DFT results

tetragonal P4mm BaTiO3(001) slab between two Ir-terminated IrAl(001) contacts held at the same potential, 17 cation planes thick, ending in BaO, CsCl-type IrAl strained to fit the film, abrupt single-domain model, at the interface that the polarization points toward by r²SCAN+rVV10 (remark: not checked against measurements; the electrode is strained by up to 6.2%) => distance from the film's outermost cations to the electrode's first plane 3.17 Å, buckling of the electrode's first plane 0.01 Å, Bader charge of the nearer half of the electrode -2.12 e/nm², mean Bader charge of the film's outermost O -1.22 e, greatest height of the film's O beyond its outermost cations -0.20 Å